First-principles data

At the transition-state theory on r2SCAN+rVV10 level, the reaction O-[C5H15N2Si]* + Ru(EtCp)2 → O-Ru(EtCp)* + [C5H15N2Si]EtCp (Ru(EtCp)2 = bis(ethylcyclopentadienyl)ruthenium) at a full inhibitor layer of tris(dimethylamino)(methyl)silane (bound by SiMe(NMe2)3 + H* → SiC5H15N2* + C2H7N; 1.4 per nm²) on a-SiO₂ (4.1 OH/nm²) (1.45 nm² cell, gas at 10 Pa) (remark: not checked against measurements; from a constrained structure, not a true saddle; one patch of a glass that a learned potential made; the final products' energy is unknown; the slab has a lower form; with estimated vibrations) shows a log₁₀ of the net reaction rate per surface site (s⁻¹) at 150 °C, side reactions ignored of -51.9, a log₁₀ of the net reaction rate per surface site (s⁻¹) at 250 °C, side reactions ignored of -42.7 and a log₁₀ of the net reaction rate per surface site (s⁻¹) at 350 °C, side reactions ignored of -36.3.